Formula, Space group, Case, Functional, Remark, Surface energy [J/m²], measured
Lu2MgS4, Pnma, (010)-oriented surface, r²SCAN, -, 0.8, -
brookite titania, -, (031)-oriented surface, r²SCAN, -, 1.0, "TiO2 (brookite, Pbca): mean surface energy 1 J/m² (calorimetry)"
Sc2GeP, Cmcm, (101)-oriented surface, r²SCAN, -, 0.9, -
RbAg2AsS4, I222, (001) surface, r²SCAN, -, 0.2, -
Ni3InSn2, P6/mmm, "(0001)-oriented surface, no spin", r²SCAN, -, 1.2, -
ordered HgTe0.75S0.25, P-43m, (100)-oriented surface, r²SCAN, -, 0.1, -
Zr2Co, I4/mcm, (310)-oriented surface, r²SCAN, -, 1.9, -
Ba8Bi4O3, C2, (20-1)-oriented surface, r2SCAN+rVV10, -, 0.6, -
Hf4GaC2, Cmcm, (023) surface, r²SCAN, -, 2.1, -
CrSI, Pmmn, (001) surface, r2SCAN+rVV10, -, 0.1, -
Ni3Pd4, C2/m, (31-1)-oriented surface, r²SCAN, -, 1.6, -
In4SbS8, Cm, (201) surface, r2SCAN+rVV10, perhaps lowered by a distortion, 0.3, -